First-principles data

LDA run on tetragonal LaSn2O6 (I-42m) finished: volume per atom = 13.8 A^3/atom
r²SCAN run on monoclinic MnBSi (010) (P21/m), film thickness 4.3 Å (remark: doubtful) finished: work function φ = 4.60 eV
r²SCAN run on Sc4PtAu3 (Pmmm), neutral Pt vacancy, 32-atom cell finished: average outward displacement of the defect's nearest neighbors = -0.001 Å, largest displacement magnitude among host-lattice atoms = 0.220 Å
TASK run on tetragonal Pb2SeTe (101) (P4/nmm), film thickness 8.4 Å finished: electron affinity χ = 3.09 eV
AM05 run on tetragonal SnGe (P-4m2), Sb on the Ge site (next to 2 Ge and 2 Sn), on 1 of 16 sublattice sites finished: substitution energy = 0.16 eV
PBEsol run on monoclinic Sr2Zn2In3Ga3 (C2) finished: volume per atom = 22.8 A^3/atom
HSE06 run on LaYTe2O2 (Aea2) (remark: doubtful: it includes the strain energy of another functional's geometry) finished: E_form = -2.48 eV per atom
HSE06 run on Tm2Ni2Al (Immm) finished: N(E) within ~0.2 eV of EF = 0.464 states/eV per atom, electron spin polarization in an energy window around EF = 0.69 %, largest local spin magnetic moment μ_spin = 2.000 μB
PBEsol+DMFT run on cubic Pt4In7Fe (Fd-3m), long dopant–dopant distance finished: maximum dynamically screened moment of a d shell in the paramagnetic state = 2.874 μB, largest unscreened (instantaneous) d-shell local moment = 2.971 μB
PET-OMAD-S (machine-learned potential) run on monoclinic CdSbP (100) (C2), film thickness 8.8 Å finished: E_surf = 0.51 J/m²
PBEsol run on Sc2FeSi2 (C2/m), (010) surface, 3.9 Å film finished: work function φ = 3.89 eV
r2SCAN+rVV10 run on orthorhombic MnSbS2Cl (010) (Pnma), film thickness 7.5 Å (remark: not the ground state) finished: total magnetic moment per atom = 1.00 μ_B/atom